{"compound": "Na2In2SnO6", "space_group": "C2/m", "system": "element: Na, temperature: 600, vacancies: 2", "method": "PET-MAD, by classical dynamics", "log10 of the Na tracer diffusion coefficient (or its upper bound) at 600 K with 2% Na vacancies, from MD with a universal interatomic potential [cm²/s]": -6.52, "log₁₀ Na-ion conductivity (or upper bound) at 600 K with 2% Na vacancies from MD with a universal interatomic potential [S/cm]": -1.67, "Arrhenius activation energy of sodium diffusivity with 2% of sodium sites unoccupied from MD simulations using a foundation potential [eV]": 0.39}
{"compound": "Na4MoO5", "space_group": "P-1, #2", "system": "element: Na, temperature: 600, vacancies: 2", "method": "PET-MAD, by classical dynamics", "remark": "an upper limit", "log10 of the Na tracer diffusion coefficient (or its upper bound) at 600 K with 2% Na vacancies, from MD with a universal interatomic potential [cm²/s]": -7.99, "log₁₀ Na-ion conductivity (or upper bound) at 600 K with 2% Na vacancies from MD with a universal interatomic potential [S/cm]": -3.00}
{"compound": "Na2WO4", "space_group": "Fddd, #70", "system": "element: Na, temperature: 600, vacancies: 2", "method": "PET-MAD, by classical dynamics", "log10 of the Na tracer diffusion coefficient (or its upper bound) at 600 K with 2% Na vacancies, from MD with a universal interatomic potential [cm²/s]": -6.19, "log₁₀ Na-ion conductivity (or upper bound) at 600 K with 2% Na vacancies from MD with a universal interatomic potential [S/cm]": -1.23, "Arrhenius activation energy of sodium diffusivity with 2% of sodium sites unoccupied from MD simulations using a foundation potential [eV]": 0.23}
{"compound": "NaMgAlF6", "space_group": "Imma, #74", "system": "element: Na, temperature: 600, vacancies: 2", "method": "PET-MAD, by classical dynamics", "log10 of the Na tracer diffusion coefficient (or its upper bound) at 600 K with 2% Na vacancies, from MD with a universal interatomic potential [cm²/s]": -5.64, "log₁₀ Na-ion conductivity (or upper bound) at 600 K with 2% Na vacancies from MD with a universal interatomic potential [S/cm]": -0.88, "Arrhenius activation energy of sodium diffusivity with 2% of sodium sites unoccupied from MD simulations using a foundation potential [eV]": 0.34}